| compound | case | method | remark | solute binding energy relative to a substitutional site in bulk Ir, negative if bound [eV] |
|---|---|---|---|---|
| P segregated at the Σ9 (114)[1-10] symmetric tilt grain boundary in fcc Ir | substituting for Ir 0.3 Å from the boundary plane, one solute atom per 1.25 nm² | DFT (r2SCAN) | this method missed its lab check; the solute relaxes over 1 Å off that site | -1.46 |